First-principles data

PBEsol run on tetragonal MoSi₂ [I4/mmm], random distribution of molybdenum vacancies, 3.2 per 100 lattice sites, or 10% of the Mo sites finished: density of states at the Fermi level = 0.088 states/(eV atom)
HSE06 on r2SCAN geometries run on amorphous In-Ga-Zn oxide (In:Ga:Zn = 4:2:3), O atom (bonded to 1 In, 1 Ga and 2 Zn; 3.83 Å from the defect) at interstitial H (charge +1; as a hydroxyl; nearest metals Zn at 2.4 Å, In at 2.5 Å, Zn at 2.5 Å, In at 2.6 Å and In at 2.6 Å) (remark: such values missed their lab check; a learned potential made the glass; the sign means little, as η is near 1) finished: quadrupole coupling C_Q of ¹⁷O = -2.17 MHz
PBEsol on HSE06 geometries run on SiO₂ on (001)-oriented Si, Si dangling bond (backed by three Si) with added F (charge 0; at the interface; nearest its centre are F at 0.8 Å, Si at 0.8 Å and Si at 2.7 Å) in a stack (remark: atoms' shifts narrowly missed their lab check; one small model of the interface) finished: initial-state Si 2p binding-energy shift caused by the defect (one atom 0.8 Å from the defect's centre) = 0.80 eV, initial-state Si 2p binding-energy shift caused by the defect (one atom 2.7 Å from the defect's centre) = -0.04 eV, initial-state Si 2p binding-energy shift caused by the defect (mean over 2 atoms 2.8 Å from the defect's centre) = -0.03 eV, initial-state O 1s binding-energy shift caused by the defect (one atom 3.3 Å from the defect's centre) = -0.18 eV, initial-state O 1s binding-energy shift caused by the defect (one atom 3.5 Å from the defect's centre) = 0.01 eV, initial-state O 1s binding-energy shift caused by the defect (one atom 3.6 Å from the defect's centre, the lower in value of 2 sorts there) = -0.12 eV
r2SCAN run on Si₄O₅N₂ on a Si(001) substrate, Si dangling bond (backed by three Si, a centre of the Pb family) near the interface, 0.9 Å into the Si from interface 1, total charge +1, reaction: Si-H → bare Si + H in a nearby bond (remark: one path at one site in one model; the products have a lower arrangement; the same calculation in HSE06 missed its lab check) finished: energy of the final state relative to the neutral passivated site alone and a hole at the valence edge of Si = 1.80 eV
r2SCAN run on 4H-SiC (P63mc) with Sb on 1.56% of the C sites (7.6×10²⁰ cm⁻³), periodic array of neutral dopants, site beside 4 Si (hexagonal), at the undoped r2SCAN lattice, site symmetry 3m (remark: not checked against measurements; another form is close in energy, and other methods may prefer it) finished: mean nearest-neighbor distance of Sb = 2.313 Å, shortest nearest-neighbor distance of Sb = 2.310 Å, longest nearest-neighbor distance of Sb = 2.321 Å, displacement of Sb from the lattice site = 0.01 Å, mean nearest-neighbor distance of the replaced atom in the undoped host = 1.886 Å, mean linear lattice strain if the cell were freed = 0.582 %
binary-encounter-Bethe (BEB) theory on Hartree-Fock orbitals with an ωB97M-V threshold run on gaseous AsH(CF3), name: hydrido(trifluoromethyl)arsenic (remark: not checked against measurements) finished: peak total electron-impact ionization cross section = 7.75 Å², electron energy at the peak of the ionization cross section = 94 eV
scalar-relativistic r2SCAN run on isolated neutral Tc–Bi atom pair, lowest electronic state found finished: energy of the next electron configuration found above the lowest (0.4 Å apart) = 0.34 eV, energy of the next electron configuration found above the lowest (0.45 Å apart) = 0.03 eV, energy of the next electron configuration found above the lowest (0.5 Å apart) = 0.79 eV, energy of the next electron configuration found above the lowest (0.6 Å apart) = 0.71 eV, energy of the next electron configuration found above the lowest (1 Å apart) = 0.08 eV, energy of the next electron configuration found above the lowest (1.1 Å apart) = 0.53 eV
r2SCAN+rVV10 run on wurtzite GaN with Mg on 8.33% of the cation sites and O on 8.33% of the anion sites, stress-free, one quasi-random Ga44Mg4N44O4 cell finished: mean Born effective charge of Ga (perpendicular to c) = 2.63 e, mean Born effective charge of Ga (along c) = 2.75 e, mean Born effective charge of Mg (perpendicular to c) = 1.95 e, mean Born effective charge of Mg (along c) = 2.03 e, mean Born effective charge of N (perpendicular to c) = -2.58 e, mean Born effective charge of N (along c) = -2.70 e
r2SCAN+rVV10 run on bare Si0.5Ge0.5(100), with buckled dimers (p(2×2)), surface Si atom (bonded to 2 Si and Ge, and to N of the adsorbate; 0.6 Å below the adsorbate-free surface's top heavy atom) beside intact adsorbed pyridine, coverage 0.82 per nm² (remark: one random arrangement of the alloy) finished: shortest bond length Si-Si = 2.36 Å, longest bond length Si-Si = 2.37 Å, bond length Si-Ge = 2.52 Å, bond length Si-N (to the adsorbate) = 1.89 Å
r2SCAN-D4//ωB97X-D3(BJ) run on dissociative (e,2e) reaction of gas-phase GeOI leading to neutral GeI and the O⁺ ion (remark: not checked against measurements) finished: thermochemical threshold energy at 0 K = 18.07 eV
rev-vdW-DF2 run on Ru(cyclo-C(CH₂CH₂)CHCHCHCHCH)* → Ru* + cyclo-C(CH₂CH₂)CHCHCHCHCH* on Ru(10-15) (remark: this method puts whole depositions too far uphill) finished: reaction energy (each species adsorbed separately) = 0.23 eV
rev-vdW-DF2 run on surface reaction CHCHCHCHC* + O* ⟶ CCHCHCHC* + OH* on the Co(0001) slab (remark: this method missed its lab check; the program warned about an electronic state) finished: activation barrier from the separately adsorbed reactants = 1.06 eV
ωB97X-D3(BJ) run on gaseous ReO3H⁺, doublet, rearranged, cation of: hydridotrioxorhenium finished: shortest Re-O distance = 1.657 Å, Re-H distance = 2.667 Å
harmonic transition-state theory on optB88-vdW//rev-vdW-DF2 run on reaction TiI4* + SiH3* → TiI3* + SiH3I* on Si-terminated TiSi(210) (axes b < c < a) (remark: the same calculation in rev-vdW-DF2 missed its lab check on barriers; close to its periodic image, so may depend on the cell's size) finished: log10 of the forward rate constant in s⁻¹ (200 °C, per site at unit coverages) = 8.8, log10 of the forward rate constant in s⁻¹ (300 °C, per site at unit coverages) = 9.5, log10 of the forward rate constant in s⁻¹ (400 °C, per site at unit coverages) = 10.0, log10 of the backward rate constant in s⁻¹ (300 °C, per site at unit coverages) = 8.7
r2SCAN+rVV10 run on H2S adsorbed on bare NiAl(110), coverage 1.08 per nm², intact finished: deformation energy of the surface = 0.23 eV, deformation energy of the adsorbate = 0.00 eV, interaction energy of the deformed adsorbate and surface = -0.69 eV, nonlocal dispersion term of the adsorption energy = -0.18 eV, zero-point energy change on adsorption = 0.07 eV, highest harmonic wavenumber of the adsorbate = 2584 cm-1
ωB97M-V without VV10//ωB97X-D3(BJ) run on gaseous Cu(acac), name: (acetylacetonato)copper (remark: not checked against measurements) finished: mean static electronic polarizability = 13.8 Å³